First-principles data

Within r2SCAN, substitutional Y on the Al site paired with an Al-site vacancy (YAl–VAl) in wurtzite aluminium nitride (charge state -3) is found to have a Bader charge of N (one atom 3.0 Å from the defect's centre) of -2.33 e, a Bader charge of Al (one atom 3.3 Å from the defect's centre) of 2.39 e, a Bader charge of Al (one atom 3.4 Å from the defect's centre) of 2.39 e, a Bader charge of N (one atom 3.6 Å from the defect's centre) of -2.33 e, a Bader charge of Al (one atom 3.9 Å from the defect's centre) of 2.40 e and a Bader charge of Al (mean over 2 atoms 4.1 Å from the defect's centre) of 2.39 e. Within r2SCAN on r2SCAN+rVV10 geometries, an N atom (in C2H6N; bonded to 2 C, and to Ta of the surface) of reacted Sn(NMe2)4 (split into C6H18N3Sn (on Ta) and C2H6N (on Ta)) on clean (100) facet of the cubic polymorph of TaN (distorted structure) (coverage 0.65 × 10¹⁴ cm⁻²) (remark: the thin slab distorts; the surface is metastable, as it has a lower form; other products may be lower) is found to have a Bader charge of N (ground state) of -1.26 e, a Bader charge of N (with the core hole, counting its charge) of -1.19 e and an adsorbate's gain of Bader electrons with the core hole (which overstates the charge transfer) of 0.54. Within r2SCAN on r2SCAN+rVV10 geometries, an N atom (in C6H18N3Zr; bonded to 2 C and Zr, and to Hf of the surface) of the adsorbed product of the step O-H* + Zr(NMe2)4 → O-Zr(NMe2)3* + HNMe2 on hydroxylated m-HfO2(-111) surface with terminal OH, bridging OH and H2O coverages of 2.3, 2.3 and 2.3 nm⁻² (coverage 0.76 × 10¹⁴ cm⁻²) (remark: the product may have lower forms) is found to have a Bader charge of N (ground state) of -1.30 e, a Bader charge of N (with the core hole, counting its charge) of -1.22 e and an adsorbate's gain of Bader electrons with the core hole (which overstates the charge transfer) of 0.20. An N atom (in C6H14N; bonded to 2 C, and to Ge of the surface) of the adsorbed product of the step Ge-H* + SiH3(NiPr2) → Ge-NiPr2* + SiH4 on (2×1)-reconstructed Ge(100) surface with each dimer atom capped by one H (coverage 0.78 × 10¹⁴ cm⁻²) was studied in r2SCAN on r2SCAN+rVV10 geometries (remark: the product may have lower forms), where its Bader charge of N (ground state) equals -1.28 e, its Bader charge of N (with the core hole, counting its charge) equals -1.20 e and its adsorbate's gain of Bader electrons with the core hole (which overstates the charge transfer) equals 0.38.